Calculated properties

At the r2SCAN+rVV10 level, the band of the bend of CH bonded to two C and Hf (mixed with the C-C stretch of CH bonded to two C and Hf; the highest in wavenumber of 6 such; 4 modes per cell) at the reacting site before the step O-Hf(C5H5)2Cl* + H2O → O-Hf(C5H5)2(OH)* + HCl (earlier: HfCp2Cl2 binds at O-H and loses Cl as HCl) on SiO<sub>2</sub>(101) (α-cristobalite, 4.9 single silanols/nm²) (cell area 1.6 nm²) shows a weight of the assigned motion in the band of 54 %. At the r2SCAN+rVV10 level, the band of the antisymmetric deformation of CH3 bonded to N (mixed with the antisymmetric deformation of CH3 bonded to Si; the 2nd highest in wavenumber of 3 such; 2 modes per cell) at the reacting site after the step SiMe3(NMe2) → SiMe3* + NMe2* on Ru(0001) with hcp-site O at one-quarter-monolayer coverage in a (2×2) arrangement (cell area 1.0 nm²) (remark: the product may have lower forms) shows a weight of the assigned motion in the band of 67 %. According to r2SCAN+rVV10, the band of the umbrella of CH3 bonded to O (mixed with the antisymmetric deformation of CH3 bonded to C; antisymmetric deformation of CH3 bonded to O; one mode per cell) at the reacting site after the step Si-H* + Hf(MeCp)2Me(OMe) → Si-Hf(MeCp)2(OMe)* + CH4 on Si(100)-(2×1):H with one H bonded to each Si of every dimer (cell area 1.2 nm²) (remark: the product may have lower forms) has a weight of the assigned motion in the band of 61 %. At the r2SCAN+rVV10 level, the band of the skeletal bend at C bonded to three C and N (mixed with the rock of CH3 bonded to C; the highest in wavenumber of 3 such; one mode per cell) at the reacting site before the step O-SiH2(NHtBu)* + H2O → O-SiH2(OH)* + tBuNH2 (earlier: SiH2(NHtBu)2 binds at O-H and loses NHtBu as tBuNH2) on amorphous InGaZnO<sub>4</sub> with a surface OH density of 6.9 nm⁻² (cell area 1.2 nm²) (remark: one small patch, and a learned potential made the glass) shows a weight of the assigned motion in the band of 38 %. At the r2SCAN+rVV10 level, the band of the rock of NH2 bonded to Si (the lower in wavenumber of 2 such; one mode per cell) at the reacting site after the step N-MoF5* + N2H4 → N-MoF4(NHNH2)* + HF (earlier: MoF6 binds at N-H and loses F as HF; one surface proton had also moved) on β-Si3N4(0001) with 6.0 NH2 and 6.0 NH per nm² (1.5 nm² cell) (remark: the product may have lower forms) shows a weight of the assigned motion in the band of 78 %. According to r2SCAN+rVV10, the band of the Hf-F stretch of F bonded to Hf and Mo (one mode per cell) at the reacting site after the step O-MoF5* + H2O → O-MoF4(OH)* + HF (earlier: MoF6 binds at O-H and loses F as HF) on HfO<sub>2</sub>(-111) (monoclinic, hydroxylated, terminal OH 2.3/nm², bridging OH 2.3/nm²) (cell area 1.3 nm²) (remark: other bonds also changed, which the equation doesn't show; the product may have lower forms; less sure, as it couples to atoms that were held) has a weight of the assigned motion in the band of 35 %.